Computed values

- monoclinic nickel metasilicate in C2/c, No. 15: r2SCAN+rVV10 net magnetization 0.4 μB/atom
- orthorhombic Co5 Fe6 Ni1 Pt2 in Amm2, No. 38: EV93 net magnetization 1.9 μB/atom
- P1 Pd1 Ti1, (001)-oriented film, ~11 Å thick, indexed on the ordered crystal's axes, outermost Ti replaced by V: HSE06 net magnetization 0.4 μB/atom
- rhombohedral Co2 Ir1 Pt1 in R-3m, No. 166, (11-20) face, thickness t = 4.0 Å: HSE06 net magnetization 1.4 μB/atom